Computed values

Task: estimate the DD-PBE0 on HSE06 geometries result for a F interstitial defect neighboring substitutional Ba on the Hf site in monoclinic hafnium dioxide (space group P2₁/c, monoclinic) (charge 0, spin 1/2, about C1 symmetry, nucleus: Hf with 7 O at 2.05 to 2.26 Å, 2.23 Å from the atom with the most spin) (remark: a lower, rearranged state exists; the isotropic part lacks core polarization).
Answer: isotropic ¹⁷⁷Hf hyperfine coupling a -12.4 MHz and axial ¹⁷⁷Hf hyperfine coupling b (A∥ = a + 2b) -0.42 MHz